Calculated properties

Si-O bond cleavage in Si(OH)$_3$-OH by H$_3$PO$_4$ in aqueous solution, 1 explicit waters added, 1 mol/L etchant, associative (A) path, not the lowest-lying path found by LC-ωPBE-D3(BJ)/SMD//B3LYP-D4 (remark: this method missed its lab check) -> largest free energy barrier at 25 °C measured from the reactants or any preceding minimum 56.6 kJ mol⁻¹
aqueous Si-Br bond breaking on post-halogen-etch Si (Si(SiH$_3$)$_3$-Br cluster) with HF as the attacking species, extra explicit waters: 3, etchant: 1 M, mechanism: associative by ωB97M-V/SMD//B3LYP-D4 (remark: this method missed its lab check) -> largest free energy barrier at 25 °C measured from the reactants or any preceding minimum 29.7 kJ mol⁻¹, log10(k$_{Eyring}$/s⁻¹) per bond at 25 °C with 1 mol/L etchant 7.6, log_10 of the per-bond second-order Eyring rate constant (M⁻¹ s⁻¹) at 25 °C in the dilute limit 7.6
the aqueous oxidation of the Ge-Ge bond of Ge(GeH3)(SiH3)(OH)-GeH3 (a cluster model of SiGe) by H2O2, 3 further explicit waters, etchant at 1 mol/L, an alternative to the lowest path found, multistep oxidation by LC-ωPBE-D3(BJ)/SMD//B3LYP-D4 (remark: this method missed its lab check; ωB97M-V's barriers for Ge and SiGe are far above those from measured etch rates) -> largest free energy barrier at 25 °C measured from the reactants or any preceding minimum 172.0 kJ mol⁻¹
aqueous reaction Si(NHSiH$_3$)$_2$(NH$_2$)-NH$_2$ + HF + H$_3$PO$_4$ (Si–N cleavage, silicon nitride cluster model), microsolvated by 3 additional H2O, c(preassociated etchant) = 1 mol/L, associative path by LC-ωPBE-D3(BJ)/SMD//B3LYP-D4 (remark: this method missed its lab check; ωB97M-V's Si-N barriers are far below those from measured etch rates) -> largest free energy barrier at 25 °C measured from the reactants or any preceding minimum 44.9 kJ mol⁻¹, log10 of the Eyring rate constant per bond (s⁻¹) at 25 °C and 1 M preassociated etchant 4.9
cleavage of the Si–O bond of SiF$_3$-OH by H$_3$PO$_4$ in the presence of H$_3$O⁺ in water, microsolvated by 3 additional H2O, c(preassociated etchant) = 1 mol/L, associative path by LC-ωPBE-D3(BJ)/SMD//B3LYP-D4 (remark: this method missed its lab check) -> largest free energy barrier at 25 °C measured from the reactants or any preceding minimum 59.4 kJ mol⁻¹, log10 of the Eyring rate constant per bond (s⁻¹) at 25 °C and 1 M preassociated etchant 2.4
the aqueous cleavage of the Sn-O bond of Sn(OH)3-OSn(OH)3 (a cluster model of SnO2) by F⁻, 2 further explicit waters, etchant at 1 mol/L, an alternative to the lowest path found, a path on which the metal first binds the new group by LC-ωPBE-D3(BJ)/SMD//B3LYP-D4 (remark: this method missed its lab check; the metal has fewer neighbors than in many solids, so may react far more easily than its film; the metal may hold too few waters; ωB97M-V's barriers on metals are below measured ones; forms with a further bridge, which can be much lower, were left out) -> largest free energy barrier at 25 °C measured from the reactants or any preceding minimum 43.5 kJ mol⁻¹
rupture of the In-N linkage in the In(OH)F(H$_2$O)-NHIn(OH)$_2$(H$_2$O) cluster (a model of InN) by H$_2$O$_2$ with its O-O bond intact, in water, with 3 extra explicit water molecules and 1 M etchant, route where the new group first attaches to the metal by LC-ωPBE-D3(BJ)/SMD//B3LYP-D4 (remark: this method missed its lab check; the metal has fewer neighbors than in many solids, so may react far more easily than its film; the metal may hold too few waters; ωB97M-V's barriers on metals are below measured ones; forms with a further bridge, which can be much lower, were left out) -> activation free energy at 25 °C (largest rise from the reactants or any earlier minimum, on or off the pathway) 69.4 kJ mol⁻¹, log10(k$_{Eyring}$/s⁻¹) per bond at 25 °C with 1 mol/L etchant 0.6
solution-phase (aqueous) cleavage of Si-O in Si(OH)$_3$-OH by the OH⁻ ion, extra explicit waters: 2, etchant: 1 M, mechanism: associative by ωB97M-V/SMD//B3LYP-D4 (remark: this method missed its lab check) -> largest free energy barrier at 25 °C measured from the reactants or any preceding minimum 45.8 kJ mol⁻¹, log10(k$_{Eyring}$/s⁻¹) per bond at 25 °C with 1 mol/L etchant 4.8, log_10 of the per-bond second-order Eyring rate constant (M⁻¹ s⁻¹) at 25 °C in the dilute limit 7.9
aqueous cleavage of the Ge-Ge bond of GeH3-GeH3 (a cluster model of germanium) by water (helped by NH3), 3 additional explicit water molecules, 1 M etchant, direct pathway without adduct formation by ωB97M-V/SMD//B3LYP-D4 (remark: this method missed its lab check; ωB97M-V's barriers for Ge and SiGe are far above those from measured etch rates) -> largest free energy barrier at 25 °C measured from the reactants or any preceding minimum 139.0 kJ mol⁻¹, log10(k$_{Eyring}$/s⁻¹) per bond at 25 °C with 1 mol/L etchant -11.6, log_10 of the per-bond second-order Eyring rate constant (M⁻¹ s⁻¹) at 25 °C in the dilute limit -11.6
reaction of H$_3$PO$_4$ with Ge(OH)$_3$–OSiH$_3$ (model compound for oxidized SiGe) that cleaves the Ge–O linkage in aqueous solution, associative alternative to the lowest reaction path identified, at 1 M etchant with 2 more explicit waters by LC-ωPBE-D3(BJ)/SMD//B3LYP-D4 (remark: this method missed its lab check) -> largest free energy barrier at 25 °C measured from the reactants or any preceding minimum 45.4 kJ mol⁻¹
aqueous cleavage of the Si-O bond of Si(OH)$_2$-O in the ring Si(OH)$_2$O(SiH$_2$O)$_3$ (a cluster model of SiO$_2$) by HF, associative alternative to the lowest reaction path identified, at 1 M etchant with 3 more explicit waters by PBE0-D3(BJ)/SMD//B3LYP-D4 (remark: this method missed its lab check) -> largest free energy barrier at 25 °C measured from the reactants or any preceding minimum 58.0 kJ mol⁻¹
aqueous reaction Si(NH$_2$)(OH)$_2$-NHSiH$_3$ + H$_2$PO$_4$⁻ (Si–N scission, SiN_x cluster model), extra explicit waters: 3, etchant: 1 M, mechanism: associative by ωB97M-V/C-PCM//B3LYP-D4 (remark: this method missed its lab check; probably overstates the barrier, as another protonated group would leave first; ωB97M-V's Si-N barriers are far below those from measured etch rates) -> largest free energy barrier at 25 °C measured from the reactants or any preceding minimum 46.2 kJ mol⁻¹, log10(k$_{Eyring}$/s⁻¹) per bond at 25 °C with 1 mol/L etchant 4.7
B–O bond breaking by H$_2$PO$_4$⁻(aq) in the B(OH)F-OSi(OH)$_3$ cluster model of borosilicate glass, extra explicit waters: 3, etchant: 1 M, mechanism: associative by PBE0-D3(BJ)/SMD//B3LYP-D4 (remark: this method missed its lab check) -> largest free energy barrier at 25 °C measured from the reactants or any preceding minimum 42.1 kJ mol⁻¹, log10(k$_{Eyring}$/s⁻¹) per bond at 25 °C with 1 mol/L etchant 5.4
aqueous-phase scission of the germanium–oxygen bond in Ge(OH)$_3$-OGe(OH)$_3$ (a molecular model for GeO$_2$) by the HF$_2$⁻ ion, extra explicit waters: 2, etchant: 1 M, mechanism: associative by LC-ωPBE-D3(BJ)/SMD//B3LYP-D4 (remark: this method missed its lab check) -> largest free energy barrier at 25 °C measured from the reactants or any preceding minimum 20.0 kJ mol⁻¹, log10(k$_{Eyring}$/s⁻¹) per bond at 25 °C with 1 mol/L etchant 9.3
the aqueous cleavage of the Si-O bond of Si(OSiH3)(CH3)2-OSiH3 (a cluster model of a low-k organosilicate) by F⁻ with NH4⁺, 3 further explicit waters, etchant at 1 mol/L, its parts already together, associative path by r2SCAN-D4/SMD//B3LYP-D4 (remark: this method missed its lab check) -> largest free energy barrier at 25 °C measured from the reactants or any preceding minimum 75.9 kJ mol⁻¹, log10 of the Eyring rate constant per bond (s⁻¹) at 25 °C and 1 M preassociated etchant -0.5
aqueous reaction of water with the GaN model cluster GaCl$_2$(H$_2$O)-NHGa(OH)$_2$(H$_2$O) that breaks the Ga–N bond, 3 extra explicit H2O, pure water, hydrolysis reaction by LC-ωPBE-D3(BJ)/SMD//B3LYP-D4 (remark: this method missed its lab check; the metal has fewer neighbors than in many solids, so may react far more easily than its film; the metal may hold too few waters; ωB97M-V's barriers on metals are below measured ones; forms with a further bridge, which can be much lower, were left out) -> largest free energy barrier at 25 °C measured from the reactants or any preceding minimum 58.6 kJ mol⁻¹, log10 k (Eyring, per bond, k in s⁻¹, 25 °C, pure water) 2.5
the aqueous cleavage of the Ti-O bond of Ti(OH)3-OTi(OH)3 (a cluster model of TiO2) by HF, 1 further explicit water, etchant at 1 mol/L, a path on which the metal first binds the new group by ωB97M-V/C-PCM//B3LYP-D4 (remark: this method missed its lab check; the metal has fewer neighbors than in many solids, so may react far more easily than its film; the metal may hold too few waters; ωB97M-V's barriers on metals are below measured ones; forms with a further bridge, which can be much lower, were left out) -> largest free energy barrier at 25 °C measured from the reactants or any preceding minimum 73.0 kJ mol⁻¹, log10(k$_{Eyring}$/s⁻¹) per bond at 25 °C with 1 mol/L etchant 0.0
Si(CF$_3$)(OH)$_2$-OSiH$_3$ cluster (modelling a low-k film or a silane monolayer) undergoing H$_3$O⁺-assisted hydrolysis of its Si-O bond in water, associative alternative to the lowest reaction path identified, at 1 M etchant with 3 more explicit waters by ωB97M-V/SMD//B3LYP-D4 (remark: this method missed its lab check; probably too high, as the hydronium must stay beside the bond) -> largest free energy barrier at 25 °C measured from the reactants or any preceding minimum 83.0 kJ mol⁻¹
aqueous reaction of water with the SiO$_2$ model cluster SiF$_3$-OSiH$_3$ that breaks the Si–O bond, pure water, 4 explicit water molecules added, via the associative pathway by PBE0-D3(BJ)/SMD//B3LYP-D4 (remark: this method missed its lab check) -> largest free energy barrier at 25 °C measured from the reactants or any preceding minimum 36.6 kJ mol⁻¹, log10 k (Eyring, per bond, k in s⁻¹, 25 °C, pure water) 6.4
reaction in which H$_2$O$_2$ oxidizes the Si-Si bond of the silicon model cluster Si(SiH$_3$)(OH)$_2$-SiH$_3$ in water, 1 additional explicit water molecule(s), etchant 1 mol/L, stepwise oxidation by LC-ωPBE-D3(BJ)/SMD//B3LYP-D4 (remark: this method missed its lab check) -> largest free energy barrier at 25 °C measured from the reactants or any preceding minimum 112.3 kJ mol⁻¹, log10(k$_{Eyring}$/s⁻¹) per bond at 25 °C with 1 mol/L etchant -6.9
oxidation of the Ge–Si bond in SiGe (modeled by the cluster Ge(SiH$_3$)(OH)$_2$-SiH$_3$) by H$_2$O$_2$ combined with NH$_3$ in aqueous solution, 3 extra explicit water molecules, etchant 1 M with components pre-complexed, non-lowest alternative, multi-step oxidation by ωB97M-V/SMD//B3LYP-D4 (remark: this method missed its lab check; ωB97M-V's barriers for Ge and SiGe are far above those from measured etch rates) -> largest free energy barrier at 25 °C measured from the reactants or any preceding minimum 53.6 kJ mol⁻¹
aqueous reaction Si(NH$_2$)$_2$(OH)-NH$_2$ + H$_2$F$_3$⁻ (Si–N scission, SiN_x cluster model), associative alternative to the lowest reaction path identified, at 1 M etchant with 3 more explicit waters by r2SCAN-D4/SMD//B3LYP-D4 (remark: this method missed its lab check; ωB97M-V's Si-N barriers are far below those from measured etch rates) -> largest free energy barrier at 25 °C measured from the reactants or any preceding minimum 33.5 kJ mol⁻¹
the aqueous cleavage of the Al-N bond of Al(OH)2(H2O)-NHAl(OH)2(H2O) (a cluster model of AlN) by H2SO4, 3 further explicit waters, etchant at 1 mol/L, its parts already together, a path on which the metal first binds the new group by LC-ωPBE-D3(BJ)/SMD//B3LYP-D4 (remark: this method missed its lab check; the metal has fewer neighbors than in many solids, so may react far more easily than its film; the metal may hold too few waters; ωB97M-V's barriers on metals are below measured ones; forms with a further bridge, which can be much lower, were left out) -> largest free energy barrier at 25 °C measured from the reactants or any preceding minimum 74.7 kJ mol⁻¹, log10 of the Eyring rate constant per bond (s⁻¹) at 25 °C and 1 M preassociated etchant -0.3
H$_3$O⁺-assisted cleavage of the Si–N bond of Si(NHSiH$_3$)$_2$(OH)-NHSiH$_3$ (a Si3N4 model cluster) by H$_3$PO$_4$ in water, microsolvated by 3 additional H2O, c(preassociated etchant) = 1 mol/L, associative path by PBE0-D3(BJ)/SMD//B3LYP-D4 (remark: this method missed its lab check; ωB97M-V's Si-N barriers are far below those from measured etch rates) -> largest free energy barrier at 25 °C measured from the reactants or any preceding minimum 45.2 kJ mol⁻¹, log10 of the Eyring rate constant per bond (s⁻¹) at 25 °C and 1 M preassociated etchant 4.9
cleavage of the Si–C bond in Si(OH)$_3$-CH$_3$, a molecular model of low-k organosilicate glass, by aqueous HF, associative alternative to the lowest reaction path identified, at 1 M etchant with 4 more explicit waters by ωB97M-V/SMD//B3LYP-D4 (remark: this method missed its lab check) -> largest free energy barrier at 25 °C measured from the reactants or any preceding minimum 168.8 kJ mol⁻¹
the aqueous cleavage of the Si-O bond of Si(OSiH3)F2-OSiH3 (a cluster model of SiO2) by H3PO4, no further explicit waters, etchant at 1 mol/L, associative path by DLPNO-CCSD(T)/CBS//B3LYP-D4 plus ωB97M-V/SMD solvation (remark: this method missed its lab check) -> largest free energy barrier at 25 °C measured from the reactants or any preceding minimum 73.7 kJ mol⁻¹, log10(k$_{Eyring}$/s⁻¹) per bond at 25 °C with 1 mol/L etchant -0.1
Si-Ge bond oxidation of the SiGe model cluster SiH(GeH$_3$)$_2$-GeH$_3$ by aqueous peroxyacetic acid/HF, 3 extra waters included explicitly, relative to the preassociated etchant at 1 M, single-step oxidation path by ωB97M-V/C-PCM//B3LYP-D4 (remark: this method missed its lab check; ωB97M-V's barriers for Ge and SiGe are far above those from measured etch rates) -> largest free energy barrier at 25 °C measured from the reactants or any preceding minimum 129.9 kJ mol⁻¹, log10 of the Eyring rate constant per bond (s⁻¹) at 25 °C and 1 M preassociated etchant -10.0
reaction Si(OH)$_3$-SiF$_3$ + HF$_2$⁻ (Si-Si cleavage, aqueous, Si cluster model), extra explicit waters: 3, etchant: 1 M, mechanism: associative by ωB97M-V/C-PCM//B3LYP-D4 (remark: this method missed its lab check) -> largest free energy barrier at 25 °C measured from the reactants or any preceding minimum 22.9 kJ mol⁻¹, log10(k$_{Eyring}$/s⁻¹) per bond at 25 °C with 1 mol/L etchant 8.8
the aqueous cleavage of the Si-O bond of Si(OH)F2-OSiH3 (a cluster model of SiO2) by H3PO4 with H3O⁺, 3 further explicit waters, etchant at 1 mol/L, its parts already together, associative path by r2SCAN-D4/SMD//B3LYP-D4 (remark: this method missed its lab check) -> largest free energy barrier at 25 °C measured from the reactants or any preceding minimum 63.3 kJ mol⁻¹, log10 of the Eyring rate constant per bond (s⁻¹) at 25 °C and 1 M preassociated etchant 1.7
the aqueous cleavage of the Si-Sb bond of Si(OH)3-SbH2 (a cluster model of antimony-doped silicon) by F⁻, 3 further explicit waters, etchant at 1 mol/L, associative path by DLPNO-CCSD(T)/CBS//B3LYP-D4 plus ωB97M-V/SMD solvation (remark: this method missed its lab check) -> largest free energy barrier at 25 °C measured from the reactants or any preceding minimum 43.3 kJ mol⁻¹, log10(k$_{Eyring}$/s⁻¹) per bond at 25 °C with 1 mol/L etchant 5.2
Ge(OH)F$_2$-OSiH$_3$ + H2O (aqueous Ge–O cleavage, SiGe oxide cluster model), 3 further explicit waters, in pure water, a second alternative to the lowest path found, associative path by ωB97M-V/SMD//B3LYP-D4 (remark: this method missed its lab check; rough, as a constrained structure stands in for a saddle) -> largest free energy barrier at 25 °C measured from the reactants or any preceding minimum 31.6 kJ mol⁻¹
Si-Si bond oxidation by peracetic acid in water (Si cluster model Si(OH)$_3$-Si(SiH$_3$)$_3$), reactants plus 3 explicit H2O, etchant conc. 1 M, multistep oxidative route by PBE0-D3(BJ)/SMD//B3LYP-D4 (remark: this method missed its lab check) -> largest free energy barrier at 25 °C measured from the reactants or any preceding minimum 69.0 kJ mol⁻¹, log10(k$_{Eyring}$/s⁻¹) per bond at 25 °C with 1 mol/L etchant 0.7